Simulation summary

| crystal | space group | case | theory | remark | result |
|---|---|---|---|---|---|
| amorphous InGaZnO4 of low density (5.24 g/cm³) | - | O atom (bonded to 1 In and 3 Zn; to 3 Zn without the defect; 3.25 Å from the defect) at interstitial H (charge -1; as a hydroxyl; nearest metals Zn at 2.5 Å, Ga at 2.5 Å, In at 2.6 Å, In at 2.7 Å and Zn at 3.0 Å) | r2SCAN | not checked against measurements; a learned potential made the glass; metals trap two of the electrons, and in HSE06 such forms are almost never as stable as charge +1; includes a lasting rearrangement of the glass; without the cell's charged background, about 0.2 eV higher per unit of positive charge; with the core hole its sign may differ | initial-state ΔBE(O 1s) vs. the O mean in the defect-free film -0.24 eV; O 1s binding energy shift without final-state effects, relative to the same atom in the absence of the defect 0.18 eV |
| layer-ordered wurtzite AlN with Sc on 25% of cation sites, all in every second (0001) cation layer | - | Al36Sc12N48 cell at zero stress, uniform ferroelectric switching through the h-BN-like structure | r2SCAN | not checked against measurements | ΔEsw (switching barrier) 145.1 meV per formula unit; energy difference between the reversed and initial states at fixed dopant positions 0.0 meV per formula unit |
| amorphous HfO2 bearing 6.7 OH groups per square nanometer | - | Hf atom (in C11H24HfN3; bonded to 3 N and 5 C, and to 2 O of the surface) of reacted HfCp(NMe2)3 (split into C9H17HfN2 (on O) and C2H7N (with H from the slab, with no bond to the surface)), adsorbed at an areal density of 0.84/nm² | HSE06 ΔSCF on r2SCAN+rVV10 geometries | not checked against measurements; one small patch, and a learned potential made the glass; other products may be lower; less sure for a transition metal in a compound | Hf 4f7/2 BE shift vs. Hf bound to 3 N and 5 C in CpHf(NMe2)3 vapor -0.46 eV |
| a free-standing (001) film of 8 cation layers cut from polar orthorhombic (Pca21) ZrO2 | - | polar axis c, 1×2 cell, with 1 × (O²⁻ added on the positive face and O²⁻ taken off on the negative face) per 53 Å² cell | r2SCAN+rVV10 | not checked against measurements | polar displacement ratio u_mid/u_bulk (mid-film component along u_bulk) 111 %; size of the in-plane polar shift between the cation and anion sublattices in the middle of the film 0.011 angstrom; polar shift of the cation sublattice against the anion sublattice at the slab center, toward the positive face 0.319 angstrom |
| hafnium nitride | Fm-3m | randomly distributed Mo_Hf substitutional defects, 2.9 defects per 100 lattice sites, i.e. 6% of the Hf sublattice | r2SCAN on PBEsol geometries | - | rough proportion of the projected density of states (PDOS) at the Fermi energy due to hafnium 73 %; rough proportion of the projected density of states (PDOS) at the Fermi energy due to nitrogen 17 %; rough proportion of the projected density of states (PDOS) at the Fermi energy due to molybdenum 10 % |
| ordered Hf0.5Zr0.5O2 | Pc | Al–H complex (Al_Zr–H_i), polar orthorhombic phase, Hf and Zr in alternate (001) planes, charge -2, C1 symmetry, atom: the defect's H, with 1 Hf, 5 O and 2 Zr as neighbours | r2SCAN | - | Einstein frequency along the stiffest axis (all other atoms fixed) 1512 cm^-1; single-atom vibrational frequency along the axis of intermediate stiffness with all other atoms frozen 1127 cm^-1; lowest principal Einstein frequency of the atom with the rest of the lattice held fixed 1080 cm^-1 |
| amorphous Al2O3 surface bearing 7.2 OH groups per nm² | - | reaction O-H* + MoO2Cl2 → O-MoO2Cl* + HCl at a full inhibitor layer of trichloro(propyl)silane (bound by Si(nPr)Cl3 + H* → SiC3H7Cl2* + HCl; 2.7 per nm²), less one molecule per cell,, surface cell area 1.11 nm² | optB88-vdW//r2SCAN+rVV10 | not checked against measurements; a higher saddle may lie on the way; one patch of a glass that a learned potential made; the slab has a lower form | transition-state level, with the zero of energy at the separated reactants -0.39 eV; activation barrier from the adsorbed state 0.73 eV |
| amorphous indium zinc oxide with an atomic In:Zn ratio of 5:1 | - | O atom (bonded to 4 In; 3.99 Å from the defect) at an O vacancy (charge 0; the missing O was bonded to 4 In; nearest metals In at 2.0 Å, In at 2.1 Å, In at 2.3 Å, In at 2.4 Å and In at 3.5 Å) | r2SCAN | such values missed their lab check; a learned potential made the glass; it may ionize in a larger cell | electric quadrupole coupling constant C_Q of the O-17 nucleus -0.98 MHz; asymmetry parameter η of the electric field gradient tensor 0.76 |
| H/Si(100)-(2×1) at 1 ML coverage (one H on each dimerized Si) | - | band of the antisymmetric deformation of CH3 bonded to C (2 modes per cell) at the reacting site after the step Si-H* + Si(nPr)Cl3 → Si-Si(nPr)Cl2* + HCl, 1.2 nm² surface cell | r2SCAN+rVV10 | not checked against measurements; this method's intensities are noisy on Si and Ge, and weak ones by twofold or more; the product may have lower forms | IR band intensity per simulation cell (electric field along the surface normal) 4.7 km/mol |
| amorphous SiN:H network in which H makes up 20% of the atoms (Si44N62H26 cell) | - | one triplet O2 molecule, deepest energy well in a single cell, centered 3.02 Å from the closest atom of the undisturbed matrix, with a closest contact of 2.55 Å between O and H | rev-vdW-DF2 on r2SCAN+rVV10 geometries | not checked against measurements; the glass is a bond-switching model; the search can miss sites where the gas takes an electron or reacts | incorporation energy relative to the isolated gas species (negative if bound) -0.33 eV |
| gaseous GeCl2Br | - | name: bromodichlorogermyl radical | ωB97M-V//ωB97X-D3(BJ) | - | Cl 3p weight in the hole orbital created by vertical ionization 29 %; Ge 4p weight in the hole orbital created by vertical ionization 24 %; Ge 4s weight in the hole orbital created by vertical ionization 23 %; Br 4p weight in the hole orbital created by vertical ionization 20 %; hole-orbital RMS radius (vertical ionisation) 2.1 angstrom |
| aqueous Si-N scission with HF as the etching species (Si(NH2)3-NHCH3 cluster for SiCN) | - | extra explicit waters: 3, etchant: 1 M, mechanism: associative | ωB97M-V/SMD//B3LYP-D4 | this method missed its lab check | Gibbs free energy of the reactant complex relative to the separated reactants at 25 °C -13.1 kJ/mol; first transition-state free energy referenced to the reactants at infinite separation (silicon–fluorine bond formation, 25 °C) 0.4 kJ/mol; relative Gibbs energy of the intermediate adduct (25 °C, separated reactants taken as zero) -53.7 kJ/mol; free energy of the second transition state (Si–N bond breaking) relative to the isolated reactants at 25 °C -30.9 kJ/mol; G(product complex) − G(separated reactants) at 25 °C -97.9 kJ/mol |